Calculated properties

formula  symmetry  case  functional  remark  result
SrW2Si2C  P4/mmm  -  HSE06  -  bulk elastic modulus 166 GPa
ordered AlP0.75Sb0.25  Amm2  uniaxially strained by +1% along [100]  r2SCAN  -  theoretical band gap Eg 0.79 eV
IrPdNi2Si2  P4mm  -  HSE06  -  density of states N(E) averaged over approximately EF ± 0.2 eV 0.242 states/eV per atom; Hill shear modulus 78.90 GPa; modulus of elasticity (Hill average) 213.3 GPa; elastic constant C11 284.7 GPa; elastic constant C12 227.6 GPa; elastic constant C13 184.2 GPa
BeMg3Se4  I-42m  -  r2SCAN  -  cell volume per atom 23.7 A^3/atom
Sr3ZnIn2  P4/mmm  -  PET-OMat-S (machine-learned potential)  -  E_f -0.36 eV/atom
AlGa3Se8  P1  -  rVV10  -  electron effective mass m* 0.28 mₑ
LuScTe2BrCl  Pmm2  -1.5% (001) biaxial strain  HSE06+D3  -  theoretical lowest direct bandgap 1.534 eV; E_strained − E_unstrained 4.426 meV atom⁻¹; avg. in-plane stress (+ = tension) -1.523 GPa
Sn2PbSi  C2/m  -  LDA  -  density of states N(E) averaged over approximately EF ± 0.4 eV 0.158 states/eV per atom; highest Γ-point phonon frequency of the simulation cell 339.3 1/cm
AlB3P2As2  P3m1  +2% biaxial strain parallel to (0001), zero out-of-plane strain  PBEsol  without LO-TO splitting  highest optical phonon frequency at Γ 719 1/cm
Cd4HgS4Te  I-4m2  -  PET-MAD-S 1.6 (machine-learned potential)  -  elastic constant C44 21.77 GPa; ν_VRH 0.369; longitudinal wave speed cL in a polycrystal 3.655 km s⁻¹; transverse acoustic velocity vT in polycrystalline form 1.665 km s⁻¹; Debye temperature derived from elastic moduli 185.6 K
Al4C2SSe  I-4  -  PET-OMat-S (machine-learned potential)  -  elastic constant C44 93.11 GPa; ν_VRH 0.242; longitudinal wave speed cL in a polycrystal 7.863 km s⁻¹; transverse acoustic velocity vT in polycrystalline form 4.586 km s⁻¹; Debye temperature derived from elastic moduli 599.6 K
SrCaCdTeO6  Cm  -  r2SCAN  without LO-TO splitting  highest optical phonon frequency at Γ 725 1/cm
ordered BaS0.75Te0.25  Pmmm  -  HSE06  -  cell volume per atom 35.7 A^3/atom
ZrSSe  Pnma  -  SevenNet-l3i5 (machine-learned potential)  -  E_f -1.37 eV/atom
SrLaAgSeTe2  Cmcm  -  r2SCAN+SOC  -  cell volume per atom 31.0 A^3/atom
FeV2S6  C2/m  -  MVS  -  density of states N(E) averaged over approximately EF ± 0.2 eV 0.437 states/eV per atom